Computed values

B₄Sb₃P [P4̄3m, No. 215]
functional: GGA-PBE
lowest zone-centre optic mode frequency (negative when imaginary): 132.2 cm-1

tungsten telluride, sheet, biaxial in-plane strain ε = -0.8%
functional: CHGNet 0.3.0 (machine-learned potential)
lowest zone-centre optic mode frequency (negative when imaginary): 90.25 cm-1

PtS2 [P-3m1]
functional: r2SCAN+rVV10
remark: doubtful: it relaxed to a cell whose proportions differ from the given one's by over 8%
lowest zone-centre optic mode frequency (negative when imaginary): 304.3 cm-1

BaSrZr₂O₆ [I4̄2m, No. 121]
functional: rigid-ion Morse (force field)
lowest zone-centre optic mode frequency (negative when imaginary): 28.70 cm-1

RePtSb [F-43m]
functional: GGA-PBEsol
lowest zone-centre optic mode frequency (negative when imaginary): 109.8 cm-1

AgNiAl₃ [P3m1, No. 156]
functional: SevenNet-0 (machine-learned potential)
lowest zone-centre optic mode frequency (negative when imaginary): 104.6 cm-1

Na2MgSn [P63/mmc], -1% uniaxial strain along [0001]
functional: WC
lowest zone-centre optic mode frequency (negative when imaginary): 54.93 cm-1

In₂PAs [P4̄m2, No. 115]
functional: LDA
lowest zone-centre optic mode frequency (negative when imaginary): 56.83 cm-1